First-principles data

ordered CuSn₀.₇₅Ge₀.₂₅ in P6̄m2, no. 187 by DFT-r2SCAN → ΔHf 0.06 eV per atom